Compound  Symmetry  Theory  Remark  Linear EO (Pockels) coefficient r22 [pm/V]  Linear EO (Pockels) coefficient r52 [pm/V]
monoclinic Ag2BaS2Se2Sn  C2  r²SCAN and r²SCAN+rVV10  signs depend on the cell's orientation  -0.53  0.10